Computed values

Crystal; Symmetry; Case; Theory; Remark; Result
BOC(CH3)(CHC(CH3)(O))* → acac* + B* on the Mo(111) surface; -; acac: acetylacetonate; harmonic transition-state theory on optB88-vdW//rev-vdW-DF2; the same calculation in rev-vdW-DF2 missed its lab check on barriers; "log10 kf(200 °C) in s⁻¹ 4.1; log10 kf(300 °C) in s⁻¹ 5.6; log10 kf(400 °C) in s⁻¹ 6.7; log10 of the reverse rate coefficient in s⁻¹ per surface site at 300 °C, for unit coverages of the reacting species 3.8"
gas-phase dissociation MgCp(tBu) → Mg(tBu) + Cp; -; -; B2GP-PLYP-D3(BJ)//ωB97X-D3(BJ); not checked against measurements; energy required to break the bond at T = 0 K 3.57 eV
clean GaAs(110) surface; -; "Si atom (in H2ISi; bonded to 2 H and I, and to As of the surface) of reacted SiH2I2 (split into H2ISi (on As) and I (on Ga)), adsorbed at a surface density of 0.74 × 10¹⁴ per cm²"; PBEsol ΔSCF on r2SCAN+rVV10 geometries; "not checked against measurements; other products may be lower"; Si 2p3/2 core-electron binding energy shift (ΔCEBE) from Si attached to 2 H and 2 I in an isolated SiH2I2 molecule -1.92 eV
Os; P63/mmc, no. 194; C–vacancy complex, C coordinated by 5 Os; DFT-r2SCAN; rough, from a coarse k-mesh; V_rel 1.4 Å³